| Formula | Space group | Method | Remark | net magnetization [μB/atom] |
|---|---|---|---|---|
| ordered Mg0.5Zn0.5S | P3m1, #156 | DFT-r2SCAN | - | 0.00 |
| HgAs2 | P43212, #96 | DFT-r2SCAN | - | 0.00 |
| TaIr6InB | F-43m, #216 | DFT-r2SCAN | - | 0.00 |
| CuAl4O8H3 | P-6m2 | DFT-r2SCAN | - | 0.00 |
| MoB2Te4 | P-6m2, #187 | r²SCAN+rVV10 | - | 0.00 |
| TlBiS4 | P4/nbm | vdW-DF3-opt2 | - | 0.00 |
| Na5Nd4Ge4O16F | I-4, #82 | DFT-r2SCAN | 4f moments left out | 0.00 |
| ScNbO4 | Pnc2, #30 | DFT-HSE06 | - | 0.00 |